{"compound": "ScNbP2", "space_group": "P4/mmm, #123", "method": "r2SCAN", "density [g/cm³]": 4.827, "average distance from each atom to its closest neighbor [Å]": 2.576, "a-axis lattice constant [Å]": 3.653, "c [Å]": 5.153, "Nb-site bond length averaged over the 6 nearest neighbours [Å]": 2.581}
{"compound": "MoRuFe2", "space_group": "P4/mmm", "method": "PBEsol", "remark": "not the ground state", "density [g/cm³]": 10.51, "average distance from each atom to its closest neighbor [Å]": 2.581, "a-axis lattice constant [Å]": 3.663, "c [Å]": 3.637, "Mo-site bond length averaged over the 12 nearest neighbours [Å]": 2.584}
{"compound": "Pd4PtNi5", "space_group": "C2/m, #12", "method": "PBEsol", "density [g/cm³]": 11.99, "average distance from each atom to its closest neighbor [Å]": 2.536, "a-axis lattice constant [Å]": 13.30, "lattice parameter b [Å]": 3.750, "c [Å]": 5.190, "β angle of the conventional unit cell [degrees]": 101.9}
{"compound": "Te", "space_group": "P21", "method": "rev-vdW-DF2", "density [g/cm³]": 5.815, "average distance from each atom to its closest neighbor [Å]": 2.868, "a-axis lattice constant [Å]": 5.733, "lattice parameter b [Å]": 4.419, "c [Å]": 5.752, "β angle of the conventional unit cell [degrees]": 90.45, "experimental value": "Te (hexagonal-rhombohedral, P3121): density 6.24 g/cm³ (293 K)"}
{"compound": "C32H34N2O2Se2", "space_group": "P-1, #2", "method": "r2SCAN+D3(BJ)", "density [g/cm³]": 1.625, "average distance from each atom to its closest neighbor [Å]": 1.169, "a-axis lattice constant [Å]": 5.023, "lattice parameter b [Å]": 8.206, "Se-site bond length averaged over the 2 nearest neighbours [Å]": 1.880}
{"compound": "NaTe", "space_group": "Pbam", "method": "HSE06", "density [g/cm³]": 4.333, "average distance from each atom to its closest neighbor [Å]": 3.032, "a-axis lattice constant [Å]": 4.795, "lattice parameter b [Å]": 10.87, "c [Å]": 4.428, "Na-site bond length averaged over the 11 nearest neighbours [Å]": 3.420}
{"compound": "V5P6", "space_group": "Cmmm, #65", "method": "r2SCAN", "density [g/cm³]": 5.029, "average distance from each atom to its closest neighbor [Å]": 2.262, "a-axis lattice constant [Å]": 4.183, "lattice parameter b [Å]": 22.17, "c [Å]": 3.138, "average distance from the P site to its first coordination shell [Å]": 2.254}
{"compound": "Y3Ga2PbGe", "space_group": "Cm, #8", "method": "r2SCAN", "density [g/cm³]": 6.821, "average distance from each atom to its closest neighbor [Å]": 2.743, "a-axis lattice constant [Å]": 11.07, "lattice parameter b [Å]": 4.253, "c [Å]": 7.772, "β angle of the conventional unit cell [degrees]": 114.1}
{"compound": "VSn4Te10", "space_group": "P-3m1", "method": "rVV10", "density [g/cm³]": 6.291, "average distance from each atom to its closest neighbor [Å]": 3.020, "a-axis lattice constant [Å]": 4.280, "c [Å]": 29.98, "Te-site bond length averaged over the 3 nearest neighbours [Å]": 3.025}
{"compound": "Ca2HgO3", "space_group": "Immm, #71", "method": "r2SCAN", "density [g/cm³]": 6.529, "average distance from each atom to its closest neighbor [Å]": 2.368, "a-axis lattice constant [Å]": 3.435, "lattice parameter b [Å]": 4.778, "c [Å]": 10.19, "Hg-site bond length averaged over the 6 nearest neighbours [Å]": 2.456}
{"compound": "NbIrSi", "space_group": "P-62m", "method": "PBEsol", "density [g/cm³]": 11.81, "average distance from each atom to its closest neighbor [Å]": 2.489, "a-axis lattice constant [Å]": 6.343, "c [Å]": 3.790, "Nb-site bond length averaged over the 15 nearest neighbours [Å]": 2.946}
{"compound": "Fe3PtPdNi7", "space_group": "Fmmm", "system": "Fmmm order with 80% unlike pairs", "method": "r2SCAN", "density [g/cm³]": 10.37, "average distance from each atom to its closest neighbor [Å]": 2.514, "a-axis lattice constant [Å]": 7.205, "lattice parameter b [Å]": 7.227, "c [Å]": 21.64}